Computed values

reaction MoO2Br2(g) + 1/2 chd(g) → Mo(s) + 1/3 C6H6(g) + CO2(g) + 2 HBr(g), chd: 1,3-cyclohexadiene; r²SCAN+rVV10//rev-vdW-DF2 (remark: this method missed its lab check, putting depositions too far uphill); ΔE_rxn (electronic): 1.51 eV; reaction free energy ΔG(T = 200 °C, p_i = 1 bar for each gas): 0.24 eV; reaction free energy ΔG(T = 300 °C, p_i = 1 bar for each gas): 0.01 eV; reaction free energy ΔG(T = 400 °C, p_i = 1 bar for each gas): -0.21 eV